Task: estimate the PBEsol+SOC result for VMnAl2 (P4/mmm, No. 123).
Answer: electronic density of states near the Fermi level (within about 0.2 eV) 0.717 states/eV per atom, largest on-site spin moment 2.258 μ_B and largest single-atom μ_orb (magnitude) 0.024 μ_B

Task: estimate the TM result for SnBiS (C2/m, No. 12) (at a pressure of 3 GPa).
Answer: electronic density of states near the Fermi level (within about 0.2 eV) 0.224 states/eV per atom

Task: estimate the DFT-r2SCAN result for La4Co2ZnCd2 (Pm, No. 6) (biaxial ε∥ = -1.5%, (001) plane).
Answer: electronic density of states near the Fermi level (within about 0.2 eV) 0.771 states/eV per atom, strain energy Es 2.675 meV per atom and half-trace of the in-plane stress tensor (compression negative) -1.018 GPa

Q: What does DFT (LDA) give for MgAu2Ga (Fm-3m, No. 225) (+2.4% biaxial strain in (001), no Poisson relaxation)?
A: The electronic density of states near the Fermi level (within about 0.2 eV) is 0.316 states/eV per atom and the Fermi velocity averaged over the Fermi surface is 9.782 10⁵ m/s.

Task: estimate the DFT-HSE06 result for WNi7 (Fm-3m, No. 225).
Answer: electronic density of states near the Fermi level (within about 0.2 eV) 0.524 states/eV per atom and spin polarization P close to the Fermi level -24.48 %

Task: estimate the DFT-PBEsol result for IrPtNiSi3 (Pmm2, No. 25).
Answer: electronic density of states near the Fermi level (within about 0.2 eV) 0.419 states/eV per atom

Task: estimate the optB88-vdW result for fcc Ir (shear strain of +1.5% between the [110] and [001] directions).
Answer: electronic density of states near the Fermi level (within about 0.2 eV) 0.983 states/eV per atom, Fermi velocity averaged over the Fermi surface 7.528 10⁵ m/s, strain energy Es 2.740 meV per atom and shear stress component 3.811 GPa

Task: estimate the rev-vdW-DF2 result for CaAu5Pb2 (Immm, No. 71).
Answer: electronic density of states near the Fermi level (within about 0.2 eV) 0.324 states/eV per atom

Task: estimate the DFT (LDA) result for HfPd6Sn (P4/mmm, No. 123).
Answer: electronic density of states near the Fermi level (within about 0.2 eV) 0.182 states/eV per atom

Task: estimate the rVV10 result for NbWMoSe6 (Cm) (-3% biaxial strain in the (010) plane, other dimensions held).
Answer: electronic density of states near the Fermi level (within about 0.2 eV) 0.444 states/eV per atom, strain energy Es 16.66 meV per atom and half-trace of the in-plane stress tensor (compression negative) -4.486 GPa

Q: What does DFT-PBEsol give for HfTiGe (P-62m, No. 189)?
A: The electronic density of states near the Fermi level (within about 0.2 eV) is 0.514 states/eV per atom.

Q: What does DFT (LDA) give for RuCu2 (Cmcm)?
A: The electronic density of states near the Fermi level (within about 0.2 eV) is 0.955 states/eV per atom.

Q: What does DFT (LDA) give for VW2Si6 (Immm)?
A: The electronic density of states near the Fermi level (within about 0.2 eV) is 0.307 states/eV per atom.

Q: What does DFT-PBEsol give for KScRu2O6 (P4/mmm, No. 123) (at a pressure of 6 GPa)?
A: The electronic density of states near the Fermi level (within about 0.2 eV) is 0.588 states/eV per atom.

Q: What does vdW-DF-cx give for MoTi2Se3Te3 (P3m1)?
A: The electronic density of states near the Fermi level (within about 0.2 eV) is 0.407 states/eV per atom.

Q: What does SCAN+rVV10 give for Sc2ZrAs3 (I4/mmm, No. 139) (keeping the Sc2TiAs3 lattice)?
A: The electronic density of states near the Fermi level (within about 0.2 eV) is 0.261 states/eV per atom.

Task: estimate the MGGAC result for Sr5Pt4 (C2/m) (on the lattice of Ca5Pt4) (remark: doubtful).
Answer: electronic density of states near the Fermi level (within about 0.2 eV) 0.255 states/eV per atom

Q: What does DFT-r2SCAN give for CeCoNiAs2 (P4/nmm, No. 129) (-3.6% [110] uniaxial strain, lateral dimensions fixed)?
A: The electronic density of states near the Fermi level (within about 0.2 eV) is 0.603 states/eV per atom, the strain energy Es is 15.24 meV per atom and the uniaxial stress (+ tensile, − compressive) is -8.520 GPa.

Q: What does TM give for PtCoAl (C2/m, No. 12)?
A: The electronic density of states near the Fermi level (within about 0.2 eV) is 0.535 states/eV per atom, the spin polarization P close to the Fermi level is -42.31 % and the largest on-site spin moment is 1.528 μ_B.

Q: What does DFT-r2SCAN give for Hg2InBi5 (Cm, No. 8)?
A: The electronic density of states near the Fermi level (within about 0.2 eV) is 0.405 states/eV per atom.

Q: What does OFR2 give for TaZrW2C4 (P2/m)?
A: The electronic density of states near the Fermi level (within about 0.2 eV) is 0.339 states/eV per atom.

Q: What does DFT-PBEsol give for V5S4 (I4/m, No. 87) (biaxial ε∥ = -1.2%, (100) plane)?
A: The electronic density of states near the Fermi level (within about 0.2 eV) is 0.598 states/eV per atom, the strain energy Es is 3.133 meV per atom and the half-trace of the in-plane stress tensor (compression negative) is -3.023 GPa.

Task: estimate the AM05 result for MoZrW2C4 (P2/m, No. 10).
Answer: electronic density of states near the Fermi level (within about 0.2 eV) 0.463 states/eV per atom

Task: estimate the BEEF-vdW result for Ca3ZnO (Pm-3m, No. 221) (biaxial ε∥ = -1%, (110) plane).
Answer: electronic density of states near the Fermi level (within about 0.2 eV) 0.629 states/eV per atom, strain energy Es 1.543 meV per atom and half-trace of the in-plane stress tensor (compression negative) -0.990 GPa

Task: estimate the DFT-HSE06 result for TmMn2Sn2 (I4/mmm) (on the lattice of TmMn2Ge2).
Answer: electronic density of states near the Fermi level (within about 0.2 eV) 0.226 states/eV per atom, spin polarization P close to the Fermi level -27.76 % and largest on-site spin moment 3.899 μ_B

Task: estimate the DFT-PBEsol result for CrTlF6 (R-3, No. 148).
Answer: electronic density of states near the Fermi level (within about 0.2 eV) 0.841 states/eV per atom, spin polarization P close to the Fermi level 100 %, elastic constant C11 11.77 GPa, elastic constant C12 6.13 GPa, elastic constant C13 4.07 GPa and elastic constant C33 16.34 GPa

Task: estimate the rVV10 result for WSnSe4 (Cm).
Answer: electronic density of states near the Fermi level (within about 0.2 eV) 0.432 states/eV per atom

Task: estimate the DFT-PBEsol result for YSi2 (P6/mmm) (+1% uniaxial strain along [0001]).
Answer: electronic density of states near the Fermi level (within about 0.2 eV) 0.578 states/eV per atom, Fermi velocity averaged over the Fermi surface 7.004 10⁵ m/s, strain energy Es 0.730 meV per atom and uniaxial stress (+ tensile, − compressive) 1.163 GPa

Task: estimate the DFT-r2SCAN result for Ir5CoAl4 (P4/mmm, No. 123) (at a pressure of 5 GPa).
Answer: electronic density of states near the Fermi level (within about 0.2 eV) 0.270 states/eV per atom, spin polarization P close to the Fermi level -33.44 % and largest on-site spin moment 2.180 μ_B

Task: estimate the DFT-r2SCAN result for MgTiZnGa (Pmmm, No. 47).
Answer: electronic density of states near the Fermi level (within about 0.2 eV) 0.426 states/eV per atom and Fermi velocity averaged over the Fermi surface 4.607 10⁵ m/s

Q: What does PBEsol+SOC give for RuCoCuAl (P4mm) (+1.5% shear strain between [001] and [110])?
A: The electronic density of states near the Fermi level (within about 0.2 eV) is 1.177 states/eV per atom, the largest on-site spin moment is 1.021 μ_B and the largest single-atom μ_orb (magnitude) is 0.066 μ_B.

Q: What does DFT-PBEsol give for CaRh3Sn2 (P6/mmm) (on the lattice of CaRh3Ge2) (remark: doubtful)?
A: The electronic density of states near the Fermi level (within about 0.2 eV) is 0.259 states/eV per atom.